DFT results

With optPBE-vdW, we obtain for chalcopyrite cadmium tin arsenide (I-42d, #122) a heat of formation of -0.12 eV atom⁻¹. Measurements on it find a formation enthalpy of -60.7 kJ/mol.

With DFT (r2SCAN), we obtain for Au2AgSn6 (C2/m, #12) a heat of formation of 0.04 eV atom⁻¹.

Calculations on Pt2Ni3B2 (C2/m) with DFT (PBEsol) yield a heat of formation of -0.28 eV atom⁻¹.

With RPA@r²SCAN, we obtain for Na2NbVS4 (P-6m2, #187) (remark: doubtful: it includes the strain energy of another functional's geometry) a heat of formation of -1.39 eV atom⁻¹.

Calculations on Ca2MgPt4Ge3 (P-4m2, #115) with DFT-LDA yield a heat of formation of -0.85 eV atom⁻¹.

Calculations on Cs3TaSe4 (I-42m, #121) with DFT-LDA yield a heat of formation of -1.10 eV atom⁻¹.

Calculations on NiCu6Al7 (P2/m, #10) with DFT (PBEsol) yield a heat of formation of -0.26 eV atom⁻¹.

With SevenNet-0 (machine-learned potential), we obtain for MgInAsSe (R3m) a heat of formation of -0.69 eV atom⁻¹.

With PET-MAD-S 1.6 (machine-learned potential), we obtain for Ga6AlP3As4 (Imm2) a heat of formation of -0.49 eV atom⁻¹.

With MS0, we obtain for Nb3AlN2 (P63/mmc) (remark: doubtful: it includes the strain energy of another functional's geometry) a heat of formation of -0.77 eV atom⁻¹.

With SevenNet-l3i5 (machine-learned potential), we obtain for Cd4ZnSeTe4 (R3m, #160) a heat of formation of -0.49 eV atom⁻¹.

With SCAN, we obtain for Y3Sc2InN6 (Pmm2, #25) (remark: doubtful: it includes the strain energy of another functional's geometry) a heat of formation of -1.70 eV atom⁻¹.